First-principles data

Na2Mn2PaTe6 (sodium manganese protactinium telluride) (space group C2/m) / r2SCAN+rVV10 / magnitude of ms(Mn) with SOC 4.27 μ_B / magnitude of ms(Pa) with SOC 0.28 μ_B / total spin magnetization with SOC 9.00 μB per formula unit
Cs2CoNpO6 (space group I4/mmm) / r2SCAN+U / magnitude of ms(Co) with SOC 1.76 μ_B
Cs3KPu2Br9 (cesium potassium plutonium bromide) (space group P-1) / r2SCAN+U / magnitude of ms(Pu) with SOC 5.02 μ_B
intermetallic Co4PdPt3 (space group C2/m) / r²SCAN / magnitude of ms(Co) with SOC 2.13 μ_B / magnitude of ms(Pd) with SOC 0.27 μ_B / total spin magnetization with SOC 9.22 μB per formula unit